1. solid Cr(C4H7)(C5H5)(CO)2 (C4H7 has SMILES C=C([CH2-])C), molecular crystal, space group P21/c, 4 formula units per primitive cell: rev-vdW-DF2 (remark: this method missed its lab check on differences between like compounds; probably too high, as the crystal has no thermal expansion or disorder) entropy change from crystal to vapour at 298 K and a pressure of 1 bar 208 J/(mol K)
2. solid Hf(C15H39N4Si3)(NHtBu) (C15H39N4Si3 has SMILES C[Si](C)(C)[N-]CCN(CC[N-][Si](C)(C)C)CC[N-][Si](C)(C)C), molecular crystal, space group Cc, 2 formula units per primitive cell, hypothetical packing copied from the Zr analogue, an ordered model of a disordered crystal: rev-vdW-DF2 (remark: this method missed its lab check on differences between like compounds; probably too high, as the crystal has no thermal expansion or disorder) entropy change from crystal to vapour at 298 K and a pressure of 1 bar 240 J/(mol K)